Compound & Space group & Theory & Remark & Formation energy [eV atom⁻¹] \\
\hline
RuCo$_3$CuAl$_3$ & P4mm & HSE06 & doubtful: it includes the strain energy of another functional's geometry & -0.4 \\
YZrSbO6 & P-31m & rSCAN & doubtful: it includes the strain energy of another functional's geometry & -3.0 \\